PBE predicts that the neutral S vacancy (V$_{\mathrm{S}}$) in ordered ZnS$_{0.5}$Se$_{0.5}$ (space group P$\bar{4}$m2) (32-atom cell, chemical potentials of the pure elements) has a ΔE$_f$ of 3.53 eV. SevenNet-0 (machine-learned potential) gives the neutral Ag vacancy (V$_{\mathrm{Ag}}$) (site 4 of 4) in SnInAg$_6$ (space group Pmm2) (32-atom cell, chemical potentials of the pure elements) a ΔE$_f$ of 0.41 eV. HSE03 gives an atomically thin sheet of V$_2$ZrO$_6$H$_2$ (space group P$\bar{3}$m1) (2L) a calculated minimum vertical band gap of 4.131 eV. PBE+D3(BJ) predicts that VZrHfSe$_6$ (space group P3m1) has a total magnetic moment per atom of 0.21 μB per atom.